orthorhombic La2AgO4 in Cmce, No. 64
functional: r2SCAN
energy to give off O2: 1.51 eV per molecule
mass that the first step gives off as O2: 3.6 %

hexagonal K3NaOs2O9 in P63/mmc, No. 194
functional: r2SCAN
energy to give off O2: 2.87 eV per molecule
mass that the first step gives off as O2: 3.2 %

Na2LaFeO6 in P21/m
functional: r2SCAN+U
remark: the crystal is unstable
energy to give off O2: -3.14 eV per molecule

monoclinic Cs2RbCrO4 in P21, No. 4, species: O2, start: crystal
functional: r2SCAN
remark: the crystal is unstable
energy to give off O2: 7.25 eV per molecule

K2Na3TlO4 in P21/m
functional: r2SCAN
energy to give off O2: 4.04 eV per molecule
mass that the first step gives off as O2: 3.9 %

monoclinic LiNiO2 in P21/c, No. 14, species: O2, start: crystal
functional: r2SCAN
energy to give off O2: 3.26 eV per molecule
mass that the first step gives off as O2: 4.1 %

triclinic Cu2Mg(PO4)2 in P1, No. 1
functional: r2SCAN
remark: the crystal is unstable
energy to give off O2: 2.91 eV per molecule

rhombohedral Ba3Mn2O8 in R-3m, No. 166
functional: a search for the first decomposition (r2SCAN+U), in part estimated by learned potentials
remark: the crystal is unstable
energy to give off O2: 0.73 eV per molecule